Computed values

PBEsol gives Li$_4$HF$_3$ (#221) a formation energy of -2.32 eV/atom.
HSE06 gives Pd2InF8 (C2/m) a formation energy of -1.74 eV/atom.
LAK predicts that NiNbGe (#189) has a formation energy of -0.42 eV/atom.
PBEsol gives Mn$_2$As$_5$P$_3$ (#1) a formation energy of -0.21 eV/atom.
r2SCAN predicts that Al$_4$Ga$_2$N$_3$As$_3$ (#156) has a formation energy of -0.49 eV/atom.
vdW-DF3-opt1 predicts that AuHf (#51) (remark: doubtful: it includes the strain energy of another functional's geometry) has a formation energy of -0.47 eV/atom.
vdW-DF3-opt2 gives GaAg$_2$CaS$_4$ (#121) a formation energy of -0.87 eV/atom.
r2SCAN predicts that Nb$_5$TiN$_6$ (#189) has a formation energy of -1.40 eV/atom.
MACE-MPA-0 (machine-learned potential) predicts that MgCd2ZnO4 (Cm) has a formation energy of -1.64 eV/atom.
PBEsol gives Ga$_2$In$_2$AsSb$_3$ (#25) a formation energy of -0.10 eV/atom.
r2SCAN gives Al$_3$Pd$_2$Sr (#191) a formation energy of -0.72 eV/atom.
vdW-DF2 gives Sc$_2$Br$_4$ICl (#8) a formation energy of -2.03 eV/atom.
SevenNet-l3i5 (machine-learned potential) predicts that Ga$_3$AuSr (#107) has a formation energy of -0.53 eV/atom.
r2SCAN+D4 gives ThSrCl$_6$ (#148) a formation energy of -2.65 eV/atom.
HSE06+D3(BJ) gives AgNCO (#63) a formation energy of 0.46 eV/atom.
PBEsol gives CuPd$_2$Hf (#139) a formation energy of -0.65 eV/atom.
PBEsol gives La$_4$As (#221) a formation energy of -0.31 eV/atom.
r2SCAN gives CuAgHgGeS4 (I-4) a formation energy of -0.35 eV/atom.
r2SCAN predicts that InGa4As4Sb (Imm2) has a formation energy of -0.37 eV/atom.
PBEsol gives Tl$_5$Cl$_2$Br$_3$ (#12) a formation energy of -0.92 eV/atom.
rSCAN predicts that IrNbTaHf (#216) has a formation energy of -0.50 eV/atom.
PBEsol predicts that Y$_2$AsN (#123) has a formation energy of -1.26 eV/atom.
SCAN gives Sn$_2$Ba$_4$SeS$_7$ (#1) (remark: doubtful: it includes the strain energy of another functional's geometry) a formation energy of -1.66 eV/atom.
PBEsol gives Hg$_2$CdS$_2$Se (#5) a formation energy of -0.31 eV/atom.